Computed values

Nb(N(CH₃)₂)5(g) + CH₃(g) → Nb(CH₃NCH₂)(N(CH₃)₂)4(g) + CH₄(g) / transition-state theory with Eckart tunneling on ωB97M-V//ωB97X-D3(BJ) (remark: not checked against measurements) / high-pressure-limit log₁₀(reaction efficiency per collision) at 100 °C -7.9 / high-pressure-limit log₁₀(reaction efficiency per collision) at 200 °C -7.2 / high-pressure-limit log₁₀(reaction efficiency per collision) at 300 °C -6.6 / high-pressure-limit log₁₀(reaction efficiency per collision) at 400 °C -6.2
cubic Rh (rhodium) in Fm-3m, No. 225, S solute substituting for Rh at the edge dislocation with Burgers vector 1/2⟨110⟩, b = 1/2⟨110⟩, ξ ∥ ⟨112⟩, (111) glide plane, defect repeated periodically every 9.3 Å along the line / RPBE on PBEsol geometries (remark: the same calculation in r2SCAN missed its lab check in other metals) / Eb to the dislocation, positive if attractive 0.84 eV
gaseous Mo(CO)5(PF3), name: pentacarbonyl(trifluorophosphine)molybdenum / binary-encounter-Bethe (BEB) theory on G0W0 levels//ωB97X-D3(BJ) (remark: not checked against measurements) / total electron ionization cross section at 10 eV 0.687 Å² / total electron ionization cross section at 12 eV 1.60 Å² / total electron ionization cross section at 15 eV 2.98 Å² / total electron ionization cross section at 20 eV 7.18 Å² / total electron ionization cross section at 30 eV 15.3 Å² / total electron ionization cross section at 50 eV 22.9 Å²
substitutional defect La_Mo in an unsupported 2H-MoSe₂ sheet one monolayer thick / rev-vdW-DF2 (remark: such values missed their lab check) / E(0/+) - E_VBM -0.19 eV / donor ionization energy (0/+) 1.69 eV / absolute (+1/0) transition level (vacuum level = 0) -5.73 eV / acceptor ionization energy (−/0) 0.66 eV / E_CBM - E(−/0) 0.84 eV / absolute (0/-1) transition level (vacuum level = 0) -4.88 eV
F on O's site in amorphous InGaZnO4 (cooled at 270 K/ps), mean over 3 sites with 1 In + 1 Ga + 1 Zn around the defect's anion / HSE06 (remark: a learned potential made the glass; not checked against measurements; a lower hop is often missed; one hop doesn't show how mobile it is) / lowest barrier to a single site-to-site hop of F, q = +1 1.28 eV
Pd diffusing along the Σ11 (113)[1-10] STGB of fcc Cu / RPBE (remark: the same calculation in r2SCAN missed its lab check) / Pd_Cu–V_Cu pair migration barrier along [1-10] 0.39 eV / Pd_Cu–V_Cu pair migration barrier along [33-2] 0.79 eV
F on O's site in amorphous In-Ga-Zn oxide (In:Ga:Zn = 1:3:2), charge +1, as a fluoride ion, with F bonded to Ga at 1.93 Å, In at 2.20 Å / r2SCAN (remark: a learned potential made the glass) / maximum harmonic wavenumber ν̃_max of the defect atoms, host held fixed 403 1/cm / q_Bader of that F -0.79 e
clean rutile SnO₂(110) slab, ordered monolayer of the thiol C12H10S (R-SH → RS* + H*, R = biphenyl-4-yl, H* on a surface anion), 2.33 × 10¹⁴ molecules/cm², 1 per cell / rev-vdW-DF2 (remark: not checked against measurements; sensitive to the slab's thickness) / reaction energy per molecule relative to the uncoated surface and gas-phase molecules (negative = favorable) -2.62 eV / monolayer formation energy per unit area from the uncoated surface and the gas (negative if favourable) -6.1 eV/nm²